Calculated properties

Task: estimate the PBEsol result for AlNi (#166).
Answer: DOS within ~0.2 eV of E_F 0.388 states/eV per atom and mean carrier speed at the Fermi energy 6.391 10⁵ m/s

Task: estimate the PBEsol result for the (0001) surface of WRh3 (P63/mmc) (8.7 Å film).
Answer: DOS within ~0.2 eV of E_F 1.108 states/eV per atom

Q: What does rev-vdW-DF2 give for a (001)-oriented Pd3Ti2 surface (#63) (d_slab = 4.6 Å)?
A: The DOS within ~0.2 eV of E_F is 0.902 states/eV per atom.

Q: What does LDA give for a (100)-oriented PtZrGe2 surface (#31) (d_slab = 8.1 Å)?
A: The DOS within ~0.2 eV of E_F is 0.499 states/eV per atom.

Task: estimate the LDA result for an atomically thin sheet of FeMnSeTe (#25) (layer number N = 1).
Answer: DOS within ~0.2 eV of E_F 0.766 states/eV per atom, spin polarization near the Fermi level 35.68 % and highest spin magnetic moment among all atomic sites 1.987 μ_B

Q: What does PBEsol give for a (100)-oriented PbBa surface (#63) (d_slab = 10.6 Å)?
A: The DOS within ~0.2 eV of E_F is 0.946 states/eV per atom.

Task: estimate the optB88-vdW result for the (001) surface of ZrTi4N5 (Immm) (15.2 Å film).
Answer: DOS within ~0.2 eV of E_F 0.473 states/eV per atom

Q: What does PBEsol give for the (110) surface of L10 FePt (P4/mmm) (11.4 Å film)?
A: The DOS within ~0.2 eV of E_F is 0.824 states/eV per atom and the highest spin magnetic moment among all atomic sites is 3.081 μ_B.

Task: estimate the WC result for the (110) surface of rock-salt LuS (Fm-3m) (11.3 Å film) (remark: doubtful).
Answer: DOS within ~0.2 eV of E_F 0.407 states/eV per atom

Q: What does LDA give for the (110) surface of Li2PdGa (F-43m) (6.4 Å film)?
A: The DOS within ~0.2 eV of E_F is 0.500 states/eV per atom.

Task: estimate the PBE result for a (010)-oriented C54 TiSi2 surface (d_slab = 4.1 Å).
Answer: DOS within ~0.2 eV of E_F 0.738 states/eV per atom

Q: What does PW91 give for a (100) film of Pd3In (about 8 Å thick ({110} on the underlying tetragonal axes))?
A: The DOS within ~0.2 eV of E_F is 0.546 states/eV per atom.